Computed values

Task: estimate the LAK on r2SCAN geometries result for an O atom (bonded to 2 In and 1 Ga; 3.69 Å from the defect) at interstitial H (charge -1; as a hydroxyl; nearest metals Zn at 2.4 Å, Ga at 2.4 Å, Ga at 2.8 Å, Ga at 3.4 Å and Ga at 3.6 Å) in amorphous InGaZnO4 quenched at 270 K/ps (remark: such values missed their lab check; a learned potential made the glass; metals trap two of the electrons, and in HSE06 such forms are almost never as stable as charge +1; includes a lasting rearrangement of the glass; the sign means little, as η is near 1).
Answer: nuclear quadrupole coupling constant C_Q of ¹⁷O -4.38 MHz